First-principles data

| crystal | space group | system | functional | remark | result |
|---|---|---|---|---|---|
| HgTlSbTe<sub>3</sub> | Cmc2<sub>1</sub> | - | r²SCAN+rVV10 | - | net magnetic moment μ 0.00 μ_B/atom |
| MgAg<sub>2</sub>SiSe<sub>4</sub> | I-4 | - | r²SCAN+rVV10 | - | calculated density 4.90 g/cm³; decomposition energy (negative if stable) 32 meV/atom; E<sub>coh</sub> 3.56 eV per atom |
| Mg2ZnP2 | P3m1 | - | G0W0 with the Wannier-Mott model (from r²SCAN) | with the binding by the Wannier-Mott model | G0W0-BSE energy of the first direct exciton 2.36 eV |
| FeTaP | Pnma | (210) facet, non-spin-polarized | r²SCAN | - | E<sub>surf</sub> 2.41 J/m^2 |
| Sr<sub>3</sub>LaC<sub>2</sub>N<sub>4</sub>F<sub>5</sub> | Cm | - | HSE06 | - | volume 14.5 Å3/atom |
| Sc4BiS2 | Cmcm | - | r²SCAN | - | theoretical band gap 0.00 eV |
| InZrPt<sub>2</sub> | Fm-3m | - | r²SCAN | - | ΔE<sub>f</sub> -0.91 eV per atom |
| AuAsO<sub>4</sub> | C2/c | - | r²SCAN | - | incompressibility 28 GPa |